MACE-MPA-0 (machine-learned potential) run on TaNb2Sn3Se6 (space group P-62m) finished: K0 = 62 GPa
DFT-PBEsol run on ordered Mg0.5Cd0.25Hg0.25Te (space group Pm) finished: K0 = 20 GPa
PET-OMat-S (machine-learned potential) run on VCr2Rh9 (space group P-3m1) finished: K0 = 226 GPa
PET-OMAD-S+D3(BJ) (machine-learned potential) run on InGeSbS (space group P3m1) finished: K0 = 39 GPa